Simulation summary

compound	system	functional	remark	solute binding energy at the most stable site relative to an interstitial site in bulk Ru, negative if bound [eV]
N segregated at the Σ7 (21-30)[0001] symmetric tilt grain boundary in hcp Ru	1 solute atom per 0.61 nm²	RPBE	the same calculation in r2SCAN missed its lab check	-1.58